Computed values

ordered In0.25Al0.75As in P-43m, phosphorus at the aluminum position, chemically ordered alloy by DD-RSH-CAM => highest stable charge 2 e
clausthalite (lead monoselenide), potassium interstitial by hybrid DFT (HSE06) (remark: a lower state may be missing; the guest may have taken a host atom's site; this method missed its lab check) => highest stable charge 1 e